First-principles data

Calculations on Y4Sc3S8 [C2/m, monoclinic] with r2SCAN yield an ε′(633 nm) of -1.8 and an imaginary part of the dielectric constant at a wavelength of 633 nm of 1.5. With r2SCAN, we obtain for Lu [R-3m, rhombohedral] an ε′(633 nm) of -0.79 and an imaginary part of the dielectric constant at a wavelength of 633 nm of 19. Calculations on Cu15AuZn4 [P4/mmm] with r2SCAN yield an ε′(633 nm) of -14 and an imaginary part of the dielectric constant at a wavelength of 633 nm of 4.7. With r2SCAN, we obtain for La4NiPd3 [Pmm2, orthorhombic] an ε′(633 nm) of -1.8 and an imaginary part of the dielectric constant at a wavelength of 633 nm of 17. With r2SCAN, we obtain for FeCoB [Fmmm, orthorhombic] an ε′(633 nm) of -2.3 and an imaginary part of the dielectric constant at a wavelength of 633 nm of 21. With r2SCAN, we obtain for ordered Ta0.5Nb0.5CuAl [Amm2, orthorhombic] an ε′(633 nm) of -3.3 and an imaginary part of the dielectric constant at a wavelength of 633 nm of 22. With r2SCAN, we obtain for half-Heusler MgCuBi an ε′(633 nm) of 12 and an imaginary part of the dielectric constant at a wavelength of 633 nm of 15. With r2SCAN, we obtain for Sc6RuAs2 [P-62m, hexagonal] an ε′(633 nm) of -0.08 and an imaginary part of the dielectric constant at a wavelength of 633 nm of 11.